First-principles data

| Crystal | Symmetry | System | Theory | Remark | Equilibrium activation energy of diffusion by Ru vacancies, from its most stable site (Ru-rich) [eV] | Equilibrium activation energy of diffusion by Al vacancies, from its most stable site (Ru-rich) [eV] | Equilibrium activation energy of diffusion by Ru vacancies, from its most stable site (Al-rich) [eV] | Equilibrium activation energy of diffusion by Al vacancies, from its most stable site (Al-rich) [eV] |
|---|---|---|---|---|---|---|---|---|
| Ru2Al3 | I4/mmm | Ge in solid solution, chemical potentials bounded by the elemental phases or spontaneous vacancy formation, competing compounds not considered | optB86b-vdW on r²SCAN geometries | the same calculation in r2SCAN missed its lab check; this route is in doubt | 7.84 | 2.61 | 3.38 | 3.72 |